Simulation summary

According to ωB97M(2)//PBE0-D3(BJ), the gas-phase reaction S(OiPr)2 → SH(OiPr) + Me2CO (remark: not checked against measurements) has an enthalpy of activation at 298 K (one step) of 217.3 kJ/mol.

At the CCSD(T)//ωB97X-D3(BJ) level, the gas-phase reaction of IrH(CO)3 with HCl giving the oxidative-addition product IrH2Cl(CO)3 (remark: the same calculation in ωB97M-V missed its lab check on activation energies; its basis overbinds saddles with such heavy atoms, so the barrier is probably too low) shows an enthalpic barrier at 298 K from infinitely separated reactants along the singlet reaction path of 39.1 kJ/mol.

According to CCSD(T)//PBE0-D3(BJ), the gas-phase reaction SnH3(NEtMe) → SnH4 + MeN=CHMe (remark: not checked against measurements) has an enthalpy of activation at 298 K (one step) of 253.7 kJ/mol.

At the PBE0-D3(BJ) level, the gas-phase reaction MoOF3 + SiH4 → Mo(O)HF2 + SiH3F (remark: not checked against measurements) shows a HTS − ΣH(separated reactants) at 298 K, one step of 13.1 kJ/mol and a single-step activation entropy from isolated reactants at T = 298 K, p = 1 bar of -160 J/(mol K).

At the r²SCAN-D4//PBE0-D3(BJ) level, the gas-phase reaction Zr(NHEt)(NMe2)3 → Zr(NH2)(NMe2)3 + C2H4 (remark: not checked against measurements) shows an enthalpy of activation at 298 K (one step) of 258.1 kJ/mol.

According to CCSD(T)//PBE0-D3(BJ), the gas-phase reaction ZrEtCl3 → ZrHCl3 + C2H4 (remark: not checked against measurements; the saddle lies below the separated products) has an enthalpy of activation at 298 K (one step) of 118.6 kJ/mol.

According to PBE0-D3(BJ), the gas-phase reaction NiHI → Ni + HI (remark: not checked against measurements; the saddle lies below the separated products) has an enthalpy of activation at 298 K (one step) of 145.3 kJ/mol and a molar entropy of activation for one step at 298 K and 1 bar of -8 J/(mol K).

At the PW6B95-D3(BJ)//ωB97X-D3(BJ) level, the homogeneous gas-phase protolytic reaction between Pt(CH3)2(CO)2 and HCl producing Pt(CH3)Cl(CO)2 and CH4 (remark: the same calculation in ωB97M-V missed its lab check on activation energies) shows an enthalpic barrier at 298 K from infinitely separated reactants along the singlet reaction path of 83.1 kJ/mol.